Compound  Symmetry  Theory  Formation enthalpy [eV/atom]  experiment
RaSrCl4  P4/mmm  r2SCAN+rVV10  -2.9  -
Cr2AmF12  P-1  r2SCAN+U+rVV10  -2.9  -
UTl3Br2Cl6  C2/m, monoclinic  r2SCAN+rVV10  -1.5  -
In2LaCsBr6  R3, rhombohedral  r2SCAN+rVV10  -1.6  -
La2MgSn  P4/mmm  r²SCAN  -0.5  -
tetragonal ADA (ADA)  -  r²SCAN  -0.9  formation enthalpy = -251.47 kcal/mol (298 K)
Cu2CeNaCl8  P-1, triclinic  r2SCAN+U  -1.5  -
AlHf2ScC  P4/mmm, tetragonal  r²SCAN  -0.6  -
ZnTiSiO5  Cc  r²SCAN  -2.8  -
BaSb2  P2_1/m, monoclinic  r2SCAN+rVV10  -0.9  -
Sn2Ag2LaCa2  R-3m, rhombohedral  r²SCAN  -0.6  -
BeSrGeO4  I-4, tetragonal  r²SCAN  -2.6  -
Pt3Rh3Hf2  Pmmm, orthorhombic  r²SCAN  -1.0  -
Cs2SiB4O9  C2, monoclinic  r²SCAN  -2.7  -
GaZrBr5  C2/c  r2SCAN+rVV10  -1.2  -
SrPtGa  P213  r²SCAN  -0.9  -